Computed values

- interfacial S at coincident Ru(0001)/TiN(001), Γ = 1/1.01 atoms/nm², 16:11 interface supercell, twisted by 4.3°, TiN lattice strained 3.1% and -0.2%: PBEsol (remark: the same calculation in r2SCAN missed its lab check; an idealized interface, with no sites tried inside the TiN) change in ideal work of separation per segregant atom, Rice-Wang thermodynamic model, segregant on the TiN fracture surface (negative if embrittling) 0.37 eV
- GaAs(110) surface without adsorbates, reaction AsH3(g) → AsH2* + H* (dissociative adsorption; AsH2 goes to the Ga atom and H to the Bi atom) at two bonded surface atoms (bare Ga and bare Bi), cell cross-section 1.35 nm² parallel to the surface: rev-vdW-DF2//r²SCAN+rVV10 (remark: not checked against measurements) ΔE_ads before reaction (negative if bound) -0.48 eV, reaction energy with the separated reactants as the zero of energy, to the product 0.01 eV
- OH-terminated α-cristobalite SiO2(101) bearing 4.9 single Si–OH groups per square nanometer, C atom (in C5H5FeO3; bonded to H, 2 C and Fe; one of 3 alike) of the adsorbed product of the step O-Fe(C5H5)* + O3 → O-Fe(C5H5O3)* (earlier: FeCp2 binds at O-H and loses Cp as CpH), adsorption density 0.61 nm⁻²: PBEsol ΔSCF on r²SCAN+rVV10 geometries (remark: not checked against measurements; the product may have lower forms; less sure, as electrons probably drifted into a level that the hole pulls down) core-level C 1s binding-energy shift (relative to C bonded to H, 2 C and Fe in gaseous FeCp2) 0.22 eV
- Mg at the (310)[001] Σ5 STGB of bcc W, boundary loaded with 1.26 solute atoms per nm²: RPBE (remark: the same calculation in r2SCAN missed its lab check) minimum segregation energy over all sites, relative to the most stable bulk W site (negative if bound) -0.23 eV
- RhCl3 adsorbed on Rh(111) precovered with 9.9 Si per nm², 1.01 nm² cell: rev-vdW-DF2 (remark: this method missed its lab check on clean surfaces; a bond is so stretched that an adsorbate may be little more than its pieces; it may split as it lands) adsorption energy E_ads (negative = bound) -6.55 eV
- rhombohedral LaAlO3, Al-site Cr, most stable geometry for each charge state: r2SCAN (remark: rough, as the host's stress is far from linear; not checked against measurements) relaxation volume ΔV_rel of the +1 charge state, Fermi energy at the valence band edge 2.1 Å^3, V_rel (q = +1, EF = CBM) 1.2 Å^3
- (111) surface of germanium with every outermost atom terminated by a single hydrogen atom, etch step (*Ge)SiH2F + HCl(g) → *GeH + SiH2ClF(g) (HCl breaking the last Si-Ge back bond), computational cell spanning 1.25 nm² in the surface plane: RPBE//r²SCAN+rVV10 (remark: r2SCAN+rVV10 missed its lab check on barriers) energy barrier from the adsorbed reactants to the transition state 1.35 eV, transition state energy ETS referenced to the free reactants 1.39 eV, E(TS) − E(adsorbed products) 2.08 eV, largest forward energy span between any two states of the reaction profile, including desorption 1.39 eV
- cubic C (space group Fd-3m), substitutional Sn dopant complexed with a substitutional Be dopant, charge +1, spin 1/2, about Cs symmetry, nucleus: C with 4 C at 1.52 to 1.56 Å, 1.52 Å from the atom with the most spin, mean of 2 alike: HSE06 ¹³C hyperfine A-tensor eigenvalue closest to zero -1.53 MHz, A(¹³C) principal value (second largest in magnitude) -9.49 MHz, A(¹³C) principal value (largest in magnitude) -10.2 MHz, core-polarization correction to the ¹³C Fermi-contact hyperfine coupling -2.17 MHz
- unsupported (101) thin film of I41/amd anatase TiO2 with a thickness of 6 metal-atom layers, 2×1 lateral cell (39 Å²), no adsorbates, 2 substitutional Ga at Ti sites and 1 V_O, dopants in the subsurface cation layer: LDA on r²SCAN+rVV10 geometries (remark: not checked against measurements) solution energy (taking up β-Ga2O3 and giving off rutile TiO2) 0.926 eV per Ga, doping-induced change in the vacuum level difference (dopant-side surface minus opposite surface) -0.08 eV
- wurtzite Al0.75Sc0.25N with Hf on 6.25% of the cation sites and compensating vacancies on 2.08% of the cation sites, (0001) film at +1% biaxial strain, one quasi-random Al32Sc12Hf3N48 cell, uniform polarization reversal through the layered hexagonal structure: HSE06 on r²SCAN+rVV10 geometries (remark: not checked against measurements) ferroelectric switching barrier 146.9 meV per formula unit
- homogeneous gas-phase protolytic reaction between GeH3NH2 and NH3 producing GeH2(NH2)2 and H2: PBE0-D3(BJ)//ωB97X-D3(BJ) 298 K reaction enthalpy -0.3 kJ mol⁻¹
- amorphous ternary oxide containing indium and zinc in a mole ratio of 1 to 5, Zn atom (with a share of the trapped electrons; neighbours O at 1.90, 2.10 and 2.14 Å; nearest metal Zn at 2.44 Å; 2.01 Å from the defect) at an O vacancy (charge 0; the missing O was bonded to 1 In and 3 Zn; nearest metals Zn at 1.5 Å, Zn at 2.0 Å, Zn at 2.4 Å, In at 2.5 Å and Zn at 3.1 Å): LAK ΔSCF on r²SCAN geometries (remark: not checked against measurements; a learned potential made the glass) Zn 2p BE shift vs. mean Zn BE of the defect-free film -0.06 eV
- m-HfO2, Hf-site vanadium, charge -1, spin 1, about C1 symmetry, nucleus: Hf with 7 O at 2.07 to 2.26 Å, 3.39 Å from the atom with the most spin, mean of 2 alike: HSE06 (remark: hardly checked against measurements for such a metal; the isotropic part lacks core polarization) isotropic component of the ¹⁷⁷Hf hyperfine tensor 3.41 MHz, dipolar ¹⁷⁷Hf hyperfine coupling constant T (A∥ = a_iso + 2T) 0.17 MHz
- amorphous Ga-Zn oxide (Ga:Zn = 1:2), O atom (neighbours Ga at 1.80 Å (which has 4 O), Zn at 1.91 Å (4 O), Zn at 1.92 Å (4 O)), defect-free, quenched sample 5, 1 eV broadening, energy scale calibrated to ZnO's measured peak: r²SCAN with half a core hole (remark: not checked against measurements; a learned potential made the glass) absolute height of the 1st of 2 peaks in the oxygen K-edge absorption spectrum 0.71 Mb, maximum cross-section σ_max of O K-edge absorption peak 2 of 2 1.08 Mb
- H_i in a-In-Si-O (In:Si = 5:1), sample average: HISS + transition-state theory with r²SCAN prefactors (remark: a learned potential made the glass; the activation energy is too high, to judge by measurements on In-Ga-Zn oxides) diffusion activation energy of the defect (charge state +1, 100–400 °C) 1.41 eV
- H-terminated Si(001)-(2×1) slab with both in-plane lattice constants changed by −3.0%, neutral S atom on Si's site, calculated in a cell of 2.22 square nanometers: rev-vdW-DF2//r²SCAN+rVV10 (remark: r2SCAN+rVV10 missed its lab check; a carrier lies partly on the slab's underside; includes a rearrangement of the surface; the dopant has lost some of that site's bonds) segregation energy from the ninth atomic layer to the fourth atomic layer (between the dimer rows), negative if favorable -0.14 eV